Benchmark for IrF6 (Im-3m)

Formation energy
- experiment: -580 kJ/mol, or -0.859 eV/atom (formation enthalpy, cubic)
- calculated, PBE: -1.496 eV/atom